Computed values

| compound | space group | theory | result |
|---|---|---|---|
| GdHfF<sub>7</sub> | P2<sub>1</sub> | r2SCAN | magnitude of C<sub>Q</sub>(Hf) 356 MHz; highest nuclear quadrupole resonance frequency of hafnium 70.5 MHz |
| Na2MgNiF6 | P21/c | r2SCAN+U | magnitude of C<sub>Q</sub>(Mg) 0.611 MHz; highest nuclear quadrupole resonance frequency of magnesium 0.165 MHz; V<sub>zz</sub> at the Ni nucleus 0.09 ×10²¹ V/m²; asymmetry parameter of the electric field gradient at Ni 0.70; magnitude of C<sub>Q</sub>(Ni) 0.351 MHz; highest nuclear quadrupole resonance frequency of nickel 0.189 MHz |
| BaSr<sub>2</sub>LaPt | P4/mmm | r2SCAN | magnitude of C<sub>Q</sub>(Sr) 74.5 MHz; highest nuclear quadrupole resonance frequency of strontium 12.4 MHz; V<sub>zz</sub> at the La nucleus -9.54 ×10²¹ V/m²; asymmetry parameter of the electric field gradient at La 0.00; magnitude of C<sub>Q</sub>(La) 47.5 MHz; highest nuclear quadrupole resonance frequency of lanthanum 10.2 MHz |
| CaBi<sub>2</sub>O<sub>5</sub> | Cmcm | r2SCAN | magnitude of C<sub>Q</sub>(Bi) 192 MHz; highest nuclear quadrupole resonance frequency of bismuth 31.4 MHz |
| Ba<sub>2</sub>Ni<sub>2</sub>Cu | R-3m | r2SCAN+rVV10 | magnitude of C<sub>Q</sub>(Ni) 26.5 MHz; highest nuclear quadrupole resonance frequency of nickel 13.3 MHz; V<sub>zz</sub> at the Cu nucleus 6.18 ×10²¹ V/m²; asymmetry parameter of the electric field gradient at Cu 0.00; magnitude of C<sub>Q</sub>(Cu) 32.9 MHz; highest nuclear quadrupole resonance frequency of copper 16.4 MHz |
| La2NiGa | P21/m | r2SCAN | magnitude of C<sub>Q</sub>(Ga) 22.4 MHz; highest nuclear quadrupole resonance frequency of gallium 11.4 MHz |
| La<sub>2</sub>ZnAl<sub>3</sub> | P6<sub>3</sub>/mmc | r2SCAN | magnitude of C<sub>Q</sub>(Zn) 3.87 MHz; highest nuclear quadrupole resonance frequency of zinc 1.16 MHz; V<sub>zz</sub> at the Al nucleus 1.63 ×10²¹ V/m²; asymmetry parameter of the electric field gradient at Al 0.37; magnitude of C<sub>Q</sub>(Al) 5.79 MHz; highest nuclear quadrupole resonance frequency of aluminum 1.69 MHz |
| La<sub>2</sub>YInO | P4/mmm | r2SCAN+rVV10 | magnitude of C<sub>Q</sub>(O) 0.412 MHz; highest nuclear quadrupole resonance frequency of oxygen 0.124 MHz |